Relaxed structures from a DFT study of the reaction Si2Cl6 → SiCl3* + SiCl3* (dissociative adsorption; SiCl3 = trichlorosilyl) on bare AlN(10-10)

They can include metastable forms and reference structures, such as a clean host or a free molecule. Learned potentials proposed many of the starting structures, and made any amorphous part.

A slab (Al48Cl6N48Si2), relaxed in r2SCAN+rVV10 with the first 48 atoms held:
104
Lattice="10.556 0 0 -4.6852 8.7729 0 0 0 25" pbc="T T F"
N 8.3 0.931 6.001
N 0.482 2.393 6
N 3.22 3.856 6
N 5.958 5.318 6
N -1.861 6.78 6
N 0.877 8.242 6
Al 1.306 0.851 6.201
Al 4.044 2.313 6.201
Al 6.782 3.775 6.202
Al -1.037 5.237 6.201
Al 1.701 6.699 6.201
Al 4.439 8.161 6.201
Al 6.656 0.716 6.763
N 3.024 0.928 6.84
Al -1.162 2.178 6.763
N 5.762 2.39 6.84
Al 1.576 3.64 6.763
N -2.057 3.853 6.84
Al 4.313 5.102 6.763
N 0.681 5.315 6.84
Al -3.505 6.564 6.763
N 3.419 6.777 6.84
Al -0.767 8.026 6.763
N -4.399 8.239 6.84
N 6.92 0.221 8.64
N -0.898 1.683 8.64
N 1.84 3.146 8.64
N 4.577 4.608 8.64
N -3.241 6.07 8.64
N -0.503 7.532 8.64
Al -0.009 0.019 8.68
Al 2.728 1.482 8.68
Al 5.466 2.944 8.681
Al -2.352 4.406 8.681
Al 0.386 5.868 8.68
Al 3.124 7.33 8.68
Al 5.277 0.003 9.512
N 1.644 0.218 9.535
Al 8.015 1.465 9.512
N 4.381 1.68 9.535
Al 0.197 2.927 9.512
N 7.119 3.143 9.536
Al 2.934 4.389 9.512
N -0.699 4.605 9.535
Al 5.673 5.851 9.512
N 2.039 6.067 9.535
Al -2.146 7.314 9.512
N 4.777 7.529 9.535
Al 1.371 0.736 11.342
N 8.28 0.952 11.322
Al 4.103 2.204 11.331
N 0.472 2.408 11.319
N 3.21 3.873 11.312
Al -0.986 5.123 11.337
N 5.942 5.327 11.336
Al 1.761 6.59 11.335
N -1.864 6.813 11.336
Al 4.503 8.054 11.336
N 0.874 8.267 11.326
Al 6.84 3.651 11.354
Al 6.64 0.744 12.219
N 3.039 0.954 12.23
Al 9.367 2.205 12.192
N 5.719 2.402 12.244
Al 1.554 3.685 12.161
N 8.485 3.876 12.206
Al 4.282 5.128 12.192
N 0.656 5.346 12.193
Al -3.524 6.599 12.182
N 3.411 6.799 12.186
Al -0.752 8.059 12.212
N -4.405 8.267 12.203
N 6.944 0.235 14.021
Al 2.703 1.43 14.025
N -0.887 1.66 14.014
N 1.875 3.127 13.964
N -3.218 6.041 14.02
Al 3.158 7.316 14.024
Al 5.527 2.92 14.067
Al -2.326 4.358 14.083
N 4.549 4.543 14.055
Al 0.378 5.838 14.05
N -0.482 7.546 14.069
Al 5.868 8.759 14.075
Al 0.156 3.028 14.631
Al 2.817 4.536 14.74
Al 5.614 5.929 14.656
Al -2.212 7.431 14.664
N 1.649 0.211 14.839
Al 7.989 1.563 14.821
N 7.128 3.129 14.83
N -0.672 4.572 14.834
N 2.013 6.117 14.778
N 4.799 7.475 14.791
Al 0.73 8.635 14.983
N 4.394 1.611 15.07
Si 4.051 1.974 16.687
Cl 2.567 3.494 16.911
Cl 8.356 0.938 17.047
Si 2.008 8.229 17.318
Cl 3.215 0.456 17.748
Cl 5.535 2.862 17.732
Cl 3.166 6.573 17.746
Cl 1.431 8.691 19.254
